[transition-state theory on RPBE//r2SCAN+rVV10] Si(111), with one H on each top Si atom, reaction Si-H* + ZrCl4 → Si-ZrCl3* + HCl (ligand exchange on a hydrogen-ended surface), 1.15 nm² cell (remark: not checked against measurements): log10 of the reaction rate per free site (s⁻¹) from the gas phase at 1 Torr and 100 °C = -33.0, log10 of the reaction rate per free site (s⁻¹) from the gas phase at 1 Torr and 200 °C = -25.7, log10 of the reaction rate per free site (s⁻¹) from the gas phase at 1 Torr and 300 °C = -20.9, log10 of the reaction rate per free site (s⁻¹) from the gas phase at 1 Torr and 400 °C = -17.5
[transition-state theory on HSE06-D3(BJ)//r2SCAN+rVV10 with a ωB97M-V cluster correction] amorphous SiO2 with 4.1 OH per nm², etch step (*O)3SiF + FNO(g) → (*O)2SiF2 + *ONO (FNO breaking the Si-O back bond), at the Si that starts bonded to F at 1.58, O at 1.60, O at 1.61 and O at 1.63 Å, whose 1.60 Å bond breaks, 1.45 nm² cell (remark: r2SCAN+rVV10 missed its lab check on barriers; a lower path may exist; one patch of a glass that a learned potential made; one site of one small amorphous model; the reference surface relaxed to a lower form; the surface is metastable, as it has a lower form): log10 of the reaction rate per free site in s⁻¹ from the gas phase at 1 Torr and 25 °C = -1.8, log10 of the reaction rate per free site in s⁻¹ from the gas phase at 1 Torr and 250 °C = -0.5, log10 of the reaction rate per free site in s⁻¹ from the gas phase at 1 Torr and 600 °C = 0.4, decadic logarithm of the barrier-crossing rate constant in s⁻¹ from the adsorbed state at 25 °C = 2.9, decadic logarithm of the barrier-crossing rate constant in s⁻¹ from the adsorbed state at 250 °C = 6.5, decadic logarithm of the barrier-crossing rate constant in s⁻¹ from the adsorbed state at 600 °C = 8.3